First-principles data

* the gas-phase dissociative ionization e⁻ + iBu → CH3CH(CH)CH3 + H⁺ + 2 e⁻, parent molecule: isobutyl radical: PBE0-D3(BJ)//ωB97X-D3(BJ) (remark: not checked against measurements) E$_{th}$ (thermochemical, 0 K) 18.13 eV
* the gas-phase dissociative electron attachment e⁻ + SnH3Et → SnH3 + C2H5⁻: ωB97M-V//ωB97X-D3(BJ) (remark: not checked against measurements) E$_{th}$ (thermochemical, 0 K) 2.97 eV
* gas-phase dissociative ionization e⁻ + ZnEtCl → ZnEt + Cl⁺ + 2 e⁻: PBE0-D3(BJ)//ωB97X-D3(BJ) (remark: not checked against measurements) E$_{th}$ (thermochemical, 0 K) 17.54 eV
* gas-phase DEA channel PH(SiH$_3$) + e⁻ → PH + SiH$_3$⁻: ωB97M-V//ωB97X-D3(BJ) (remark: not checked against measurements) E$_{th}$ (thermochemical, 0 K) 1.44 eV
* gas-phase reaction e + RuO$_2$H$_2$ → Ru(O)H$_2$ + O⁺ + 2e: ωB97M-V//ωB97X-D3(BJ) (remark: not checked against measurements) E$_{th}$ (thermochemical, 0 K) 18.87 eV
* Hf(NH$_2$)⁺ formation from gas-phase HfF(NH$_2$) (e⁻ + HfF(NH$_2$) → Hf(NH$_2$)⁺ + F + 2e⁻): PBE0-D3(BJ)//ωB97X-D3(BJ) (remark: not checked against measurements; the spin-orbit correction may lower a closed shell slightly too much) E$_{th}$ (thermochemical, 0 K) 12.96 eV
* the gas-phase dissociative electron attachment e⁻ + IrMe(CO)4 → Ir(CO)4 + CH3⁻: PBE0-D3(BJ)//ωB97X-D3(BJ) (remark: not checked against measurements) E$_{th}$ (thermochemical, 0 K) 2.28 eV
* the gas-phase ion-pair formation e⁻ + Zn(OH)(acac) → Zn(acac)⁺ + OH⁻ + e⁻, acac: acetylacetonato: r²SCAN-D4//ωB97X-D3(BJ) (remark: not checked against measurements) E$_{th}$ (thermochemical, 0 K) 9.38 eV